Computed values

At the evGW0 from r²SCAN level, RbZnSb (P63/mmc) shows an Eg^dir (evGW₀) of 1.42 eV. At the r2SCAN meta-GGA level, FePdAl2 (P4/mmm) shows a largest atomic magnetic moment of 1.38 Bohr magnetons, a magnetization of 0.00 T, a Fermi-level spin polarization magnitude of 0.00 % and a min(E_non-FM) − EFM of -228.8 meV per magnetic atom.